Simulation summary

Q: What does MACE-MPA-0 (machine-learned potential) give for TiMnRhGe in F-43m, no. 216 (remark: without LO-TO splitting)?
A: The highest Γ-point phonon frequency is 241 cm-1.